Computed values

G₀W₀@HSE06 (with r²SCAN's spin-orbit coupling added) gives Ba3O6Sb2 [P-1] (start: HSE06) a spin-orbit-corrected minimum direct gap from HSE06-based G₀W₀ of 5.00 eV and a smallest vertical gap relative to the band gap E_g, both from HSE06-based G₀W₀ with spin-orbit effects included of 0.04 eV.
G₀W₀@HSE06 (with r²SCAN's spin-orbit coupling added) predicts that HgCdSeS [R3m] (start: HSE06) has a spin-orbit-corrected minimum direct gap from HSE06-based G₀W₀ of 0.91 eV and a smallest vertical gap relative to the band gap E_g, both from HSE06-based G₀W₀ with spin-orbit effects included of 0.00 eV.